First-principles data

[r²SCAN] ThCd2Pb in P4/mmm: nearest neighbours (Cd–Cd) = 3.27 Å, nearest neighbours (Th–Pb) = 3.27 Å
[r²SCAN] Ca2TiRh5Si2 in P4/mbm: nearest neighbours (Rh–Si) = 2.38 Å, nearest neighbours (Ti–Rh) = 2.72 Å, nearest neighbours (Ca–Si) = 2.82 Å